Within ωB97X-D3(BJ), the bimolecular gas-phase insertion step GeH2 + AlH(CH3)2 → AlH(GeH2CH3)(CH3) is found to have an internuclear separation of the reacting Al–C bond in the first reactant of 1.95 Å, a Mayer bond index for the Al-C bond that reacts in the first reactant of 1.06 and a Hirshfeld atomic charge on aluminum in reactant 1 of 0.55 e.

Within ωB97X-D3(BJ), the TS of the protolysis Al(CH3)2Cl(g) + CH3SH(g) → Al(CH3S)(CH3)Cl(g) + CH4(g) (singlet path) is found to have a r_Al–C (breaking bond) of 2.09 Å, an order of the breaking aluminum-carbon bond from Mayer analysis of 0.72, a r_H–S (breaking bond) of 1.60 Å, an order of the breaking hydrogen-sulfur bond from Mayer analysis of 0.52, an Al···S separation in the nascent bond of 2.34 Å and a MBO of the forming Al–S bond of 0.68.

the gas-phase reaction Al(C2H5)(OH)2 + H2O → Al(OH)3 + C2H6 was studied in ωB97X-D3(BJ), where its internuclear separation of the reacting Al–C bond in the first reactant equals 1.94 Å, its Mayer bond index for the Al-C bond that reacts in the first reactant equals 1.05, its Hirshfeld atomic charge on aluminum in reactant 1 equals 0.65 e, its length of the hydrogen–oxygen bond that reacts in the second reactant equals 0.96 Å and its MBO of the reacting H–O bond in reactant 2 equals 1.00.

an intermediate of the gas-phase ligand exchange MnCp2 + AlCl3 → MnCpCl + AlCpCl2 (sextet, with both the old and the new bonds) was studied in ωB97X-D3(BJ), where its Al-C bond distance (bond that forms during the reaction) equals 2.02 Å and its aluminum-carbon bond order from Mayer analysis for the bond that the reaction forms equals 1.03.

the transition state of the gas-phase ligand exchange MoCp2Cl2 + AlCl3 → MoCpCl3 + AlCpCl2 (singlet path, step 2 of 2) was studied in ωB97X-D3(BJ) (remark: spin-contaminated), where its Al-C bond distance (bond that forms during the reaction) equals 1.98 Å and its aluminum-carbon bond order from Mayer analysis for the bond that the reaction forms equals 1.12.

the product complex of the gas-phase ligand exchange AlH(CH3)2 + Al(N(CH3)2)3 → AlH(N(CH3)2)(CH3) + Al(N(CH3)2)2(CH3) (singlet) was studied in ωB97X-D3(BJ), where its r(Al–C) of the scissile bond equals 4.29 Å, its Al-C Mayer bond order (bond broken by the reaction) equals 0.00, its r(Al–N) of the scissile bond equals 1.97 Å, its Al-N Mayer bond order (bond broken by the reaction) equals 0.64, its Al-N bond distance (bond that forms during the reaction) equals 1.95 Å and its aluminum-nitrogen bond order from Mayer analysis for the bond that the reaction forms equals 0.63.

Within ωB97X-D3(BJ), the gas-phase ligand-exchange reaction Al(CH3)2Cl + SiF4 → Al(CH3)ClF + SiF3CH3 is found to have an internuclear separation of the reacting Al–C bond in the first reactant of 1.94 Å, a Mayer bond index for the Al-C bond that reacts in the first reactant of 1.10, a Hirshfeld atomic charge on aluminum in reactant 1 of 0.58 e, a length of the silicon–fluorine bond that reacts in the second reactant of 1.57 Å, a MBO of the reacting Si–F bond in reactant 2 of 1.20 and a Hirshfeld charge at the Si center of the second reactant of 0.69 e.

the gas-phase protolysis Al(CH3)F2 + HF → AlF3 + CH4 was studied in ωB97X-D3(BJ), where its internuclear separation of the reacting Al–C bond in the first reactant equals 1.92 Å, its Mayer bond index for the Al-C bond that reacts in the first reactant equals 1.13, its Hirshfeld atomic charge on aluminum in reactant 1 equals 0.73 e, its length of the hydrogen–fluorine bond that reacts in the second reactant equals 0.93 Å and its MBO of the reacting H–F bond in reactant 2 equals 0.97.

an intermediate of the gas-phase ligand exchange Ti(CH3)2Cp2 + AlH3 → TiH(CH3)2Cp + AlH2Cp (singlet, with both the old and the new bonds) was studied in ωB97X-D3(BJ), where its Al-C bond distance (bond that forms during the reaction) equals 2.13 Å and its aluminum-carbon bond order from Mayer analysis for the bond that the reaction forms equals 0.82.